Simulation summary

When adsorbed Cl* on the (111) facet of Ag (space group Fm$\bar{3}$m) (unreconstructed vicinal (557), A-type steps, 14.1 Å terraces, one Cl per 8.6 Å of step, Cl in an hcp site at the step, bound to 2 terrace and 1 step-foot Ag atoms) is calculated with DFT-PBEsol, the vertical position with respect to the bulk-terminated step edge (positive upward) is -0.30 Å, the lateral offset from the unrelaxed step edge toward the lower terrace is 3.44 Å and the d$_{min}$(Cl-Ag) is 2.61 Å.
We ran transition-state theory on rev-vdW-DF2//r2SCAN+rVV10 on MoO2Cl2 adsorbed on a full inhibitor layer of ethanol (bound by EtOH + OH* → C2H5O* + H2O; 5.9 per nm²) on amorphous HfO2 with 6.7 OH per nm² (1.19 nm² cell, gas at 10 Pa) (remark: not checked against measurements; one patch of a glass that a learned potential made; with estimated vibrations) and found that its lg θ$_{eq}$ for molecular adsorption at 400 °C, with no reactions considered is -9.9.
When gaseous ReOF4 (name: tetrafluorooxorhenium) is calculated with ωB97M-V without VV10//ωB97X-D3(BJ), the molecular dipole moment is 0.87 D.
We ran r2SCAN + T-matrix and Boltzmann transport on a nitrogen-for-oxygen substitution in ZnInGaO$_{4}$ (space group R3m) (direction-averaged, 1×10²⁰ cm⁻³ neutral defects on Ga3Zn1-coordinated oxygen sites of the ordered structure, 1 unpaired spin each) (remark: this method missed its lab check; leaves out scattering by the defect's spin or reorientation; the real, disordered material conducts heat much less well) and found that its lattice thermal conductivity κ$_{L}$ at room temperature in the mass-only approximation for defect scattering is 24.8 W/m·K and its κ$_{L}$ (300 K, defect IFC perturbation only) is 24.3 W/m·K.
We ran ωB97X-D3(BJ) on the reactant complex of the gas-phase protolysis Cu(iPr-amd) + HCl → CuCl + HiPr-amd (singlet; HiPr-amd: N,N'-diisopropylacetamidine, iPr-amd: N,N'-diisopropylacetamidinate) and found that its distance between the H and N atoms that become bonded in the reaction is 4.06 Å and its MBO of the H–N bond that forms in the reaction is 0.00.
We ran rev-vdW-DF2 on *CH$_{3}$NCH$_{2}$ + *O → *CH$_{3}$NCH + *OH on Cu(111) (remark: not checked against measurements) and found that its ΔE$_{rxn}$ (species adsorbed separately) is -0.19 eV.
We ran r2SCAN+rVV10 on Co-substituted m-phase ZrO$_{2}$ (P21/c) with a Co cation fraction of 3.12% and a compensating O-vacancy fraction of 1.56% (fully relaxed Zr$_{31}$CoO$_{63}$ supercell, one special quasi-random structure) and found that its effective coordination number of cobalt is 5.7, its average bond length of Co is 2.121 Å, its effective coordination number of zirconium is 6.7, its average bond length of Zr is 2.138 Å, its effective coordination number of oxygen is 3.4 and its average bond length of O is 2.139 Å.
We ran HSE06-D3(BJ)//r2SCAN+rVV10 on the etch step (*C)3SiF + H(g) → Si-H-C, with the radical bridging the two atoms whose bond has parted (H• breaking the Si-C back bond, from the C side) on 4H-SiC(0001) with a single fluorine atom chemisorbed on each first-layer Si atom (0.98 nm² surface cell) (remark: on the hexagonally stacked one of this polytype's two terraces) and found that its calculated initial thin-slab band gap including surface states is 3.38 eV, its E$_{HOMO}$ (slab, before reaction, vs. vacuum) is -9.10 eV, its lowest unoccupied level of the slab relative to the vacuum level before reaction is -5.72 eV, its calculated thin-slab band gap including surface states after the reaction step and removal of any gaseous product is 1.31 eV, its highest occupied orbital energy ε$_{HOMO}$ of the slab relative to E$_{vac}$ (post-step, any volatile product removed) is -7.07 eV and its E$_{LUMO}$ − E$_{vac}$ of the slab (after the step, any gaseous product desorbed) is -5.76 eV.